DFT results

With RPBE, we obtain for cubic AlP (-4.5% [110] uniaxial strain) an energy relative to the unstrained cell of 17.89 meV/atom and a uniaxial stress, positive in tension of -6.056 GPa.